Simulation summary

Calculations on phosphorus incorporated on the aluminum sublattice in alpha-aluminium oxide (charge +2, atom: Al with 6 O at 1.81 to 2.03 Å, 2.7 Å from the defect) with PBEsol ΔSCF on r²SCAN geometries (remark: such values missed their lab check, which had only other elements) yield a change in aluminum 2p binding energy from its perfect-crystal value of 0.97 eV.